Q: What does HSE06@PBE give for tetragonal MgTa$_2$O$_6$ (0 0 1) (space group P4$_2$/mnm, No. 136) (18.4 Å film)?
A: The electron affinity is 4.11 eV.

Q: What does PBE give for nitrogen at the oxygen position (N$_{\mathrm{O}}$) (site 1 of 2) in orthorhombic GeSiO$_4$ (space group C222$_1$, No. 20) (12.5% N)?
A: The net magnetic moment of the simulation cell (spin only) is 1 μB and the largest local magnetic moment (spin contribution) is 0.562 μB.

Task: estimate the PBEsol result for a (110)-oriented film of MnFePdSi (about 8 Å thick, with Cu for the outermost Fe).
Answer: electron work function 4.71 eV

Task: estimate the PBEsol result for the (110) surface of RuCoPtNi (space group P4mm) (7.4 Å film).
Answer: N(E) within ~0.2 eV of E$_F$ 1.509 states/eV per atom, spin polarization near the Fermi level -5.03 % and largest local magnetic moment (spin contribution) 1.550 μB

Task: estimate the PBE result for rhombohedral Na$_3$W$_5$ (space group R32, No. 155) (remark: doubtful: the cell and its end members may not have kept one structure).
Answer: ΔE$_{mix}$ vs. Pm-3n Na and Pm-3n W 1340 meV/atom

Task: estimate the PW91 result for rhombohedral InGaBi$_2$ (11-20) (space group R-3m, No. 166) (8.5 Å film) (remark: doubtful: it includes the strain energy of another functional's geometry).
Answer: surface energy 0.32 J m⁻²

Task: estimate the LDA result for the (11-20) surface of NaInSe2 (space group R-3m) (7.9 Å film).
Answer: electron affinity 3.93 eV

Task: estimate the r2SCAN result for an atomically thin sheet of tetragonal SnPbO$_2$ (space group P4/nmm, No. 129) (4 layers).
Answer: IP 4.94 eV

Task: estimate the LDA result for monoclinic W$_2$MoS$_4$Se$_2$ (space group Cm, No. 8).
Answer: directionally averaged hole effective mass (harmonic mean) 0.690 m_0

Task: estimate the PBE result for monoclinic CoNi$_4$Cu (space group Cm, No. 8).
Answer: V/N 11.1 Å³ per atom

Task: estimate the PBE+D3 result for a neutral S-on-Se antisite in Zn2SSe (space group P-4m2) (32-atom cell, from the pure elements) (remark: doubtful: it includes the strain energy of another functional's geometry).
Answer: E$_{form}$ -0.72 eV

Task: estimate the PBE+D2 result for the (0001) surface of 4H-Ag (space group P63/mmc) (16.3 Å film) (remark: doubtful: it includes the strain energy of another functional's geometry).
Answer: surface energy 1.38 J m⁻²
Measurements on Ag (Fm-3m) find a mean surface energy of 1.14 J/m² (crystal-vapor).

Q: What does HSEsol give for cubic TiPtSi (space group F-43m, No. 216)?
A: The computed band gap is 1.67 eV.

Task: estimate the MACE-MPA-0 (machine-learned potential) result for a neutral Y-on-Sc antisite (site 2 of 2) in YSc2In2N5 (space group R3m) (30-atom cell, from the pure elements).
Answer: E$_{form}$ 0.61 eV

Q: What does PBE give for orthorhombic ZrTaIr$_2$Si$_2$ (space group Pmn2$_1$, No. 31)?
A: The V/N is 15.5 Å³ per atom.

Task: estimate the WC result for the (100) surface of MnSnGe (space group P4/nmm) (10.8 Å film) (remark: not the ground state).
Answer: electron work function 4.31 eV

Task: estimate the SevenNet-0 (machine-learned potential) result for the (11-20) surface of ferroelectric LiTaO3 (space group R3c) (5.2 Å film).
Answer: surface energy 0.94 J m⁻²

Task: estimate the PBE result for the (101) surface of KFe2As2 (space group I4/mmm) (3.6 Å film).
Answer: N(E) within ~0.2 eV of E$_F$ 0.663 states/eV per atom, spin polarization near the Fermi level -74.47 % and largest local magnetic moment (spin contribution) 2.094 μB

Task: estimate the PBE result for rhombohedral LaGaO3 (space group R-3c).
Answer: unit-cell parameter a 5.600 Å, c 13.46 Å, density 6.992 g cm⁻³, mean NN distance 2.087 Å and avg. distance from Ga to its 6 NNs 2.006 Å
In experiments on it, a = 5.579, c = 13.54 Å (high-temperature, LaAlO3 type, high-temperature phase, hexagonal axes). In experiments on LaGaO3 (perovskite, Pnma), the density is 7.208 g/cm³ (from unit-cell volume).

Q: What does PBE give for a neutral vacancy on the nitrogen sublattice (V$_{\mathrm{N}}$) (next to 3 Mo and 3 W) in hexagonal W$_2$MoN$_3$ (space group P-6m2, No. 187) (24-atom cell, from the pure elements) (remark: doubtful: it includes the strain energy of another functional's geometry)?
A: The E$_{form}$ is 0.52 eV.

Q: What does PBE+D3(BJ) give for monoclinic MgCd$_2$S$_3$ (space group Cm, No. 8)?
A: The directionally averaged hole effective mass (harmonic mean) is 0.446 m_0.

Task: estimate the PBE result for a neutral interstitial boron atom (B$_{\mathrm{i}}$) in tetragonal Fe (space group I4/mmm, No. 139) (32-atom cell).
Answer: N(E) within ~0.4 eV of E$_F$ 1.234 states/eV per atom, spin polarization near the Fermi level 2.23 %, net magnetic moment of the simulation cell (spin only) 2.274 μB and largest local magnetic moment (spin contribution) 1.828 μB

Task: estimate the PBE result for orthorhombic WHfO$_4$ (1 0 0) (space group Pmn2$_1$, No. 31) (7.6 Å film).
Answer: mean NN distance 1.968 Å, distance between the top and bottom atomic planes of the slab 6.323 Å and shortest interatomic distance 1.873 Å

Q: What does PET-OMat-S (machine-learned potential) give for a neutral Al vacancy (site 3 of 3) in Al5InN6 (space group P2/m) (24-atom cell, from the pure elements)?
A: The E$_{form}$ is 7.35 eV.